According to DFT (r2SCAN), PdHg7 (Pmm2) has a density of states within about 0.2 eV of the Fermi level of 0.308 states/eV per atom.
At the DFT (PBE) level, Y2Ag2MgSn intermetallic (P3m1) shows a density of states within about 0.2 eV of the Fermi level of 0.858 states/eV per atom.
At the DFT (LDA) level, Mn2Co4SiSb (R-3m) shows a density of states within about 0.2 eV of the Fermi level of 0.766 states/eV per atom and a largest spin moment on one atom of 2.886 μB.
According to revTPSS, Mn3Sn intermetallic (P6_3/mmc) (NSP calculation) has a density of states within about 0.2 eV of the Fermi level of 2.410 states/eV per atom and an energy relative to the ferromagnetic start of 343.1 meV per Mn atom.